{"formula": "Ca16IrSi7O32", "sg": "Cm", "xc": "r2SCAN", "E_form [eV atom⁻¹]": -3.15}
{"formula": "Ni5GeSi", "sg": "P63cm", "xc": "r2SCAN", "E_form [eV atom⁻¹]": -0.35}
{"formula": "MgCd2Se3", "sg": "Imm2", "xc": "the study of doping limits (r²SCAN, against HSE06's band edges)", "EC − EF at the n-type doping limit [eV]": -0.69, "p-type pinning level E_pin − E_VBM [eV]": 0.09, "doping limit (lesser of n-type and p-type) [eV]": -0.69}
{"formula": "LaPt5", "sg": "P6/mmm", "xc": "r2SCAN", "E_form [eV atom⁻¹]": -0.83}
{"formula": "Dy2Sn2O7", "sg": "Fd-3m", "case": "face: (1 0 0)", "xc": "a search for surface states (r²SCAN)", "remark": "4f levels left out", "calculated surface bandgap Eg [eV]": 1.27}
{"formula": "spinel MgSc2Te4", "xc": "r2SCAN", "theoretical density [g/cm³]": 4.67, "E_compound − E_competing phases [meV atom⁻¹]": 4, "cohesive energy [eV atom⁻¹]": 4.02}
{"formula": "Ti3SnO8", "sg": "P2/m", "xc": "r2SCAN", "cell volume per atom [Å^3/atom]": 10.8}
{"formula": "beta-Li2TiO3", "sg": "C2/c", "xc": "r2SCAN", "electron polaron level below the CBM [eV]": 1.81, "EST (electron) [eV]": 0.70, "electron self-trapping energy at a metal or metalloid site [eV]": 0.70}
{"formula": "NaBiTe2 (10-14)", "sg": "R-3m", "xc": "r²SCAN+rVV10", "valence band maximum below the vacuum level [eV]": 5.01}
{"formula": "CsTmW2O8", "sg": "P-3m1", "xc": "the study of doping limits (r²SCAN, against HSE06's band edges)", "p-type pinning level E_pin − E_VBM [eV]": 2.48}
{"formula": "Ni3O4", "sg": "Cmmm", "xc": "r²SCAN+U+rVV10", "bulk modulus K [GPa]": 170}
{"formula": "ordered Mg0.125Cd0.875BeSi2As4 (121)", "sg": "I-4", "xc": "r2SCAN", "remark": "may be polar", "γ_surf [J/m^2]": 0.78}
{"formula": "La5Sb4S", "sg": "R-3m", "xc": "r²SCAN+rVV10", "bulk modulus K [GPa]": 61}
{"formula": "Ruddlesden-Popper Ba2SnO4", "xc": "r²SCAN (on a learned potential's structures, which DFT didn't relax again where its forces were small, with any size correction from that potential's own relaxations)", "remark": "here with no correction for the supercell's size", "interstitial Cu migration barrier along the lowest-energy path [eV]": 0.609}
{"formula": "Zr2Ni3Al5", "sg": "R3m", "xc": "r2SCAN", "remark": "the magnetic order is undecided", "largest atomic magnetic moment [μB]": 0.13, "μ0M [T]": 0.01, "absolute spin polarisation at the Fermi level [%]": 0.00, "energy of the lowest non-ferromagnetic order relative to the ferromagnetic state [meV per magnetic atom]": -1}
{"formula": "full-Heusler Co2FeAl (331)", "xc": "r2SCAN", "γ_surf [J/m^2]": 2.79}